Crystal  Symmetry  Method  Result
trigonal GaSiPS  P3m1, trigonal  r2SCAN+rVV10  4s orbital population per Ga atom (occupied states) 1.1; occupied Ga 4s band center relative to the valence band maximum -7.68 eV; 4p orbital population per Ga atom (occupied states) 1.8; 3p orbital population per Si atom (occupied states) 2.6; 3p orbital population per P atom (occupied states) 3.6; occupied P 3p band center relative to the valence band maximum -3.51 eV
monoclinic Cs3Cr2Se4  C2/c, monoclinic  r2SCAN+rVV10  5p orbital population per Cs atom (occupied states) 6.0; centroid of the occupied Cs 5p PDOS (EF = 0) -9.42 eV; 3d orbital population per Cr atom (occupied states) 4.8; centroid of the occupied Cr 3d PDOS (EF = 0) -2.26 eV; 4p orbital population per Se atom (occupied states) 5.0; centroid of the occupied Se 4p PDOS (EF = 0) -2.94 eV
Y2CuIn3  Cm  DFT (r2SCAN)  4d orbital population per Y atom (occupied states) 2.1; centroid of the occupied Y 4d PDOS (EF = 0) -1.97 eV; 3d orbital population per Cu atom (occupied states) 9.7; centroid of the occupied Cu 3d PDOS (EF = 0) -3.05 eV; 5s orbital population per In atom (occupied states) 1.1; centroid of the occupied In 5s PDOS (EF = 0) -6.07 eV
orthorhombic ordered Ba0.5Sr0.5PtSn2  Amm2, orthorhombic  DFT (r2SCAN)  5p orbital population per Sn atom (occupied states) 3.0; centroid of the occupied Sn 5p PDOS (EF = 0) -2.97 eV
monoclinic C7H3NO4Pb  P2_1/c, monoclinic  r2SCAN+rVV10  2p orbital population per O atom (occupied states) 4.7; occupied O 2p band center relative to the valence band maximum -3.08 eV; 2p orbital population per N atom (occupied states) 3.5; occupied N 2p band center relative to the valence band maximum -4.44 eV; 1s orbital population per H atom (occupied states) 0.7; occupied H 1s band center relative to the valence band maximum -5.97 eV
monoclinic LiCeIn2Cl6  C2/m, monoclinic  r2SCAN+U  5d orbital population per Ce atom (occupied states) 1.6; 4f orbital population per Ce atom (occupied states) 1.2; occupied Ce 4f band center relative to the valence band maximum -0.23 eV; 5s orbital population per In atom (occupied states) 1.9; occupied In 5s band center relative to the valence band maximum -2.63 eV; 5p orbital population per In atom (occupied states) 0.6
hexagonal Sm8CoGa3  P6_3mc, hexagonal  DFT (r2SCAN)  5d orbital population per Sm atom (occupied states) 2.2; occupied Sm 5d band center relative to the valence band maximum -1.59 eV; 3d orbital population per Co atom (occupied states) 7.8; occupied Co 3d band center relative to the valence band maximum -1.88 eV; 4s orbital population per Ga atom (occupied states) 1.2; occupied Ga 4s band center relative to the valence band maximum -6.21 eV
orthorhombic NaPaSe2S  Cmcm, orthorhombic  r2SCAN+rVV10  6d orbital population per Pa atom (occupied states) 2.8; 5f orbital population per Pa atom (occupied states) 1.7; occupied Pa 5f band center relative to the valence band maximum -1.19 eV; 4p orbital population per Se atom (occupied states) 4.4; occupied Se 4p band center relative to the valence band maximum -1.65 eV; 3p orbital population per S atom (occupied states) 4.5
tetragonal BiSnMoO6  P4_2nm, tetragonal  r2SCAN+U  5p orbital population per Sn atom (occupied states) 0.9; occupied Sn 5p band center relative to the valence band maximum -5.55 eV; 4d orbital population per Mo atom (occupied states) 3.5; occupied Mo 4d band center relative to the valence band maximum -4.81 eV; 2p orbital population per O atom (occupied states) 4.9; occupied O 2p band center relative to the valence band maximum -3.97 eV
YFeGa  C2/m  DFT (r2SCAN)  4p orbital population per Ga atom (occupied states) 2.5; centroid of the occupied Ga 4p PDOS (EF = 0) -2.48 eV
ZrPd4As2  P42/mnm  DFT (r2SCAN)  4p orbital population per As atom (occupied states) 3.6; centroid of the occupied As 4p PDOS (EF = 0) -4.68 eV
orthorhombic LuNiH4  Cmcm, orthorhombic  DFT (r2SCAN)  5d orbital population per Lu atom (occupied states) 2.2; centroid of the occupied Lu 5d PDOS (EF = 0) -4.93 eV; 4f orbital population per Lu atom (occupied states) 14; centroid of the occupied Lu 4f PDOS (EF = 0) -5.74 eV; 3d orbital population per Ni atom (occupied states) 8.9; centroid of the occupied Ni 3d PDOS (EF = 0) -2.74 eV
monoclinic La2IrSi2  C2/m, monoclinic  DFT (r2SCAN)  5d orbital population per La atom (occupied states) 2.1; centroid of the occupied La 5d PDOS (EF = 0) -2.39 eV; 4f orbital population per La atom (occupied states) 0.2; centroid of the occupied La 4f PDOS (EF = 0) -1.70 eV; 5d orbital population per Ir atom (occupied states) 8.0; centroid of the occupied Ir 5d PDOS (EF = 0) -2.78 eV
NbNiCuAl  F-43m  DFT (r2SCAN)  4d orbital population per Nb atom (occupied states) 4.5; centroid of the occupied Nb 4d PDOS (EF = 0) -3.24 eV; 3d orbital population per Ni atom (occupied states) 8.8; centroid of the occupied Ni 3d PDOS (EF = 0) -2.59 eV; 3d orbital population per Cu atom (occupied states) 9.6; centroid of the occupied Cu 3d PDOS (EF = 0) -4.12 eV
CuFe(PO4)2  P21/m  r2SCAN+U  2p orbital population per O atom (occupied states) 5.0; occupied O 2p band center relative to the valence band maximum -3.12 eV
Sm2Pt3Ge5  Ibam  DFT (r2SCAN)  4p orbital population per Ge atom (occupied states) 2.8; centroid of the occupied Ge 4p PDOS (EF = 0) -4.25 eV